Computed values

compound & symmetry & functional & remark & highest-frequency Γ mode without LO–TO splitting [1/cm] \\
\hline
RbCd4P2Bi & R-3m & PET-MAD-S 1.6 (machine-learned potential) & without LO-TO splitting & 271 \\